First-principles data

Calculations on a Ti_{Bi} center in Bi2 O9 Si3 (P6_3/m, No. 176) (1 in 4) with LDA yield a calculated gap between the highest occupied and lowest unoccupied levels of 0.283 eV.
Calculations on an Al_{Ge} center in a sheet of germanous oxide (25% Al) with HISS yield a calculated gap between the highest occupied and lowest unoccupied levels of 1.750 eV, a net μ_spin per cell of 1 μ_B and a highest spin magnetic moment among all atomic sites of 0.103 μ_B.
With LDA, we obtain for a Cd_{Ga} center (site 2 of 2) in ordered In0.5Ga0.5Se (Pmm2, No. 25) (1 in 8) a calculated gap between the highest occupied and lowest unoccupied levels of 0.000 eV.
With r2SCAN, we obtain for HfGeS (P4/nmm) a calculated gap between the highest occupied and lowest unoccupied levels of 0.000 eV.
With HSE06, we obtain for a N_{O} center (next to 1 Ga and 1 Si) in Ca3 Ga3 O14 Si2 Ta1 (P321, No. 150) (1 in 28) a calculated gap between the highest occupied and lowest unoccupied levels of 3.027 eV, a net μ_spin per cell of 1 μ_B and a highest spin magnetic moment among all atomic sites of 0.613 μ_B.
Calculations on a neutral Si vacancy (next to 4 Si) in SnGeSi14 (I-4m2) (32-atom cell) with SG4 yield a calculated gap between the highest occupied and lowest unoccupied levels of 0.000 eV.
With HISS, we obtain for a neutral V_{F} center in F6 Ni1 Rh1 (R-3, No. 148) (32-atom cell) a calculated gap between the highest occupied and lowest unoccupied levels of 1.707 eV, a net μ_spin per cell of 11 μ_B and a highest spin magnetic moment among all atomic sites of 1.809 μ_B.
With HSE12s, we obtain for a Nb_{Sn} center in rock-salt tin(II) selenide (1 in 16) (remark: doubtful: the moment doesn't fit the electron count, so bands are partly filled on this k-mesh) a calculated gap between the highest occupied and lowest unoccupied levels of 0.000 eV, a net μ_spin per cell of 3.25 μ_B and a highest spin magnetic moment among all atomic sites of 2.221 μ_B.
Calculations on Ru substituting for Rh in K2NaRhF6 (Fm-3m) (1 in 4) with HSE06 yield a calculated gap between the highest occupied and lowest unoccupied levels of 2.720 eV, a net μ_spin per cell of 1 μ_B and a highest spin magnetic moment among all atomic sites of 0.878 μ_B.
Calculations on a Nb_{Ta} center in tantalum monophosphide (I4_1md, No. 109) (10% Nb) with HSE06 yield a calculated gap between the highest occupied and lowest unoccupied levels of 0.000 eV.
With BEEF-vdW, we obtain for a neutral Sb_{In} center (site 7 of 8) in ordered InP0.5As0.25Sb0.25 (Pm, No. 6) (32-atom cell) a calculated gap between the highest occupied and lowest unoccupied levels of 0.000 eV.
Calculations on Au substituting for Ca in CaGe2O5 (Pbam) (1 in 4) with PBEsol yield a calculated gap between the highest occupied and lowest unoccupied levels of 0.426 eV.
With r2SCAN+SOC, we obtain for Al2 As1 Ga4 Sb5 (P1, No. 1) a calculated gap between the highest occupied and lowest unoccupied levels of 0.086 eV.
Calculations on a Cd_{Ag} center in Ag2 Hg1 O4 (I4_1/a, No. 88) (1 in 8) with OFR2 yield a calculated gap between the highest occupied and lowest unoccupied levels of 0.186 eV.
With vdW-DF-C09, we obtain for a neutral Ga_{As} center (next to 3 Ga and 1 In) in ordered In0.5Ga0.5P0.75As0.25 (Pm, No. 6) (32-atom cell) a calculated gap between the highest occupied and lowest unoccupied levels of 0.000 eV.
With LDA, we obtain for an As_{N} center (next to 2 Si and 2 Sn) in ordered Sn1.5Ge0.5SiN4 (R3m, No. 160) (1 in 16) a calculated gap between the highest occupied and lowest unoccupied levels of 0.000 eV.